1. SrSc2S2Se2 [Cccm]: vdW-DF3-opt1 volume 26 Å3/atom